monoclinic Co2Ni3Pd3 in P2/m by PBEsol -> magnetic moment per atom 0.8 μ_B/atom